RuCu2O5 in C2/m, No. 12, neutral antisite ruthenium on the copper sublattice (RuCu) (4-fold site), pure-element reservoirs, 32-atom supercell / hybrid DFT (HSE06) (remark: doubtful: it includes the strain energy of another functional's geometry) / formation enthalpy: -0.90 eV
Cd6HgS4Se3 in R3m, No. 160, neutral antisite mercury on the sulfur sublattice (HgS) (site 1 of 4), pure-element reservoirs, 42-atom supercell / MS0 (remark: doubtful: it includes the strain energy of another functional's geometry) / formation enthalpy: 3.38 eV
LuVNO in P4/mmm, No. 123, neutral vacant lutetium site (Va_Lu), pure-element reservoirs, 32-atom supercell / MS-PBEl (remark: doubtful: it includes the strain energy of another functional's geometry) / formation enthalpy: 6.27 eV
CuCrS2 in R3m, neutral Cr interstitial, 28-atom cell, from the pure elements / DFT (PBEsol) / formation enthalpy: 1.48 eV
FeCoNi2 in P-3m1, No. 164, neutral antisite iron on the cobalt sublattice (FeCo), pure-element reservoirs, 36-atom supercell / DFT (PBEsol) / formation enthalpy: -0.07 eV
CaAuAs in P31m, No. 157, neutral vacant gold site (VAu), pure-element reservoirs, 27-atom supercell / MACE-MPA-0 (machine-learned potential) / formation enthalpy: 0.26 eV
ZrTi3N in Pm-3m, No. 221, neutral vacant zirconium site (VZr), pure-element reservoirs, 35-atom supercell / DFT (r2SCAN) / formation enthalpy: 2.39 eV
Ba3MgFe2O9 in P-3m1, No. 164, neutral vacant oxygen site (VO) (next to 2 Fe), pure-element reservoirs, 30-atom supercell / DFT (r2SCAN) / formation enthalpy: 0.78 eV
Sr2AuBi in P4/mmm, No. 123, neutral vacant strontium site (VSr), pure-element reservoirs, 32-atom supercell / rev-vdW-DF2 (remark: doubtful: it includes the strain energy of another functional's geometry) / formation enthalpy: 2.39 eV
HfNb2VN4 in P3m1, No. 156, neutral nitrogen interstitial (N_i), pure-element reservoirs, 32-atom supercell / DFT (r2SCAN) / formation enthalpy: 4.48 eV
BaPbSn2O6 in Pmm2, No. 25, neutral antisite barium on the lead sublattice (BaPb), pure-element reservoirs, 40-atom supercell / DFT (PBEsol) / formation enthalpy: -4.29 eV
TaNb3Co8 in P3m1, neutral Co-on-Nb antisite (next to 12 Co and 4 Nb), 36-atom cell, from the pure elements / DFT (PBEsol) / formation enthalpy: 0.52 eV
Nb2W3Mo2 in R-3m, No. 166, neutral antisite tungsten on the niobium sublattice (WNb), pure-element reservoirs, 28-atom supercell / r2SCAN+SOC / formation enthalpy: 0.25 eV
RuRh3 in Pm-3m, No. 221, neutral vacant rhodium site (VRh), 32-atom supercell, Rh-rich conditions / hybrid DFT (HSE06) (remark: doubtful: it includes the strain energy of another functional's geometry) / formation enthalpy: 2.62 eV
IrGe2 in C2/m, No. 12, neutral vacant iridium site (VIr), 36-atom supercell, Ge-rich conditions / DFT (PBEsol) / formation enthalpy: 0.93 eV
Rh2Pt7 in P-31m, No. 162, neutral vacant platinum site (VPt) (next to 10 Pt and 2 Rh), 27-atom supercell, Rh-rich conditions / rev-vdW-DF2 (remark: doubtful: it includes the strain energy of another functional's geometry) / formation enthalpy: 0.89 eV
6R-CaSi2 in R-3m, No. 166, neutral hydrogen interstitial defect (H_i), 24-atom supercell, Si-rich conditions / SCAN+rVV10 (remark: doubtful: it includes the strain energy of another functional's geometry) / formation enthalpy: 0.27 eV
Ga7AsSb6 in Imm2, neutral Sb-on-Ga antisite (site 2 of 4), 28-atom cell, from the pure elements / DFT (PBEsol) / formation enthalpy: 1.72 eV
CrCo3 in P4/mmm, neutral Co vacancy (next to 8 Co and 4 Cr), 32-atom cell, Co-rich / r2SCAN+rVV10 / formation enthalpy: 2.05 eV
IrCoGa2 in Fm-3m, neutral Ir-on-Ga antisite, 32-atom cell, from the pure elements / PET-OMat-S (machine-learned potential) / formation enthalpy: 1.66 eV
CaMg2Au2 in P4/mmm, neutral Mg-on-Au antisite, 30-atom cell, from the pure elements / PET-OMat-S (machine-learned potential) / formation enthalpy: 1.44 eV
AlAsSe3 in C2/m, neutral Al-on-As antisite, 30-atom cell, from the pure elements / rVV10 / formation enthalpy: -1.46 eV
La6As3TeSe2 in P-1, No. 2, neutral vacant arsenic site (VAs) (site 2 of 2), pure-element reservoirs, 36-atom supercell / DFT (PBEsol) / formation enthalpy: 3.96 eV
Ag2Cu in P4/mmm, neutral Cu vacancy, 24-atom cell, Ag-rich / MACE-MPA-0 (machine-learned potential) / formation enthalpy: 0.65 eV
Mo4S2SeTe5 in P3m1, No. 156, neutral vacant molybdenum site (VMo) (site 2 of 4), pure-element reservoirs, 36-atom supercell / vdW-DF2 (remark: doubtful: it includes the strain energy of another functional's geometry) / formation enthalpy: 2.50 eV
Ca2Rh3AlSi4 in P-4m2, No. 115, neutral vacant silicon site (VSi) (site 1 of 3), pure-element reservoirs, 30-atom supercell / hybrid DFT (HSE06) (remark: doubtful: it includes the strain energy of another functional's geometry) / formation enthalpy: 1.58 eV
Ta2MnCo in P4/mmm, No. 123, neutral vacant tantalum site (VTa), pure-element reservoirs, 32-atom supercell / DFT (r2SCAN) / formation enthalpy: 3.63 eV
W2TiMoS8 in P3m1, No. 156, neutral vacant sulfur site (VS) (site 6 of 8), pure-element reservoirs, 48-atom supercell / rVV10 / formation enthalpy: 3.40 eV
CrTe2I in C2/m, No. 12, neutral vacant chromium site (VCr), pure-element reservoirs, 24-atom supercell / rVV10 / formation enthalpy: 1.31 eV
CaMgAl in C2/m, No. 12, neutral antisite magnesium on the aluminum sublattice (MgAl), pure-element reservoirs, 36-atom supercell / PET-OMAD-S (machine-learned potential) / formation enthalpy: 0.28 eV
Ti2Al in P-62m, No. 189, neutral vacant titanium site (VTi) (next to 6 Al and 6 Ti), 36-atom supercell, Al-rich conditions / AM05 (remark: doubtful: it includes the strain energy of another functional's geometry) / formation enthalpy: 2.64 eV
Ga2Te5 in C2/m, No. 12, neutral vacant gallium site (VGa), 35-atom supercell, Te-rich conditions / PET-OMat-S (machine-learned potential) (remark: doubtful: it includes the strain energy of another functional's geometry) / formation enthalpy: 1.08 eV